Calculated properties

According to r2SCAN, the Hf_Ta defect in hexagonal TaN [#189] (lowest-energy inequivalent site, rich limits bounded by the elemental phases or spontaneous vacancy formation, competing compounds not considered) (remark: not checked against measurements; may not be converged with the cell's size) has a solution energy (Ta-rich, Hf from bulk Hf) of -1.50 eV and a solution energy (N-rich, Hf from bulk Hf) of -4.20 eV. At the B3LYP-D4/C-PCM level, the second transition state in the aqueous cleavage of the Si-N bond of Si(SiH3)2(NH2)-NHSiH3 (a cluster model of silicon-rich nitride) by HF2⁻ (3 further explicit waters, etchant at 1 mol/L, associative path; at this point: Si-F forms) shows a Si-N distance (bond to the leaving group) of 1.817 Å, a magnitude of the imaginary frequency of 115 cm-1, a Si-F distance (forming bond) of 2.195 Å and an angle between the forming bond and the bond to the leaving group of 170 degrees.